First-principles data

SrCuBi in P-6m2 by PET-OMAD-S (machine-learned potential) => G_H 25.06 GPa, VRH-averaged elastic modulus E 62.71 GPa, C11 100.0 GPa, C12 35.74 GPa, C13 18.95 GPa, C33 54.13 GPa
scheelite-type BaWO4 in I41/a by WC => G_H 25.23 GPa, VRH-averaged elastic modulus E 66.92 GPa, C11 97.58 GPa, C12 61.51 GPa, C13 45.39 GPa, C33 84.31 GPa
Fr4Zn2Cd2Sb3As in Imm2 by r²SCAN => G_H 13.72 GPa, VRH-averaged elastic modulus E 34.63 GPa, highest zone-center phonon frequency of the computed cell 198.6 cm-1, ΔH_mix relative to Fr2ZnCdAs2 (P-6m2) and Fr2ZnCdSb2 (P-6m2) 22.59 meV/atom, ν_VRH 0.262, polycrystalline longitudinal sound velocity 2.663 km s⁻¹
Zr3NiCu2Al3 in P-62m by SevenNet-l3i5 (machine-learned potential) => G_H 28.74 GPa, VRH-averaged elastic modulus E 79.73 GPa, C11 141.6 GPa, C12 87.92 GPa, C13 117.3 GPa, C33 156.3 GPa